DFT results

## 4H-silicon carbide (P6₃mc), started as P63mc (form 1)
rVV10 results
total-energy difference E − E_P-6m2: -1903 meV per atom

## TiV (Pm-3m)
PET-MAD-S 1.6 (machine-learned potential) results
total-energy difference E − E_P-6m2: -54.78 meV per atom

## GaTe (F-43m)
PET-OMAD-S (machine-learned potential) results
remark: doubtful: it includes the strain energy of another functional's geometry
total-energy difference E − E_P-6m2: 306.4 meV per atom

## BN (P63/mmc), started as NiAs type
LDA results
remark: doubtful: it includes the strain energy of another functional's geometry
total-energy difference E − E_P-6m2: 1688 meV per atom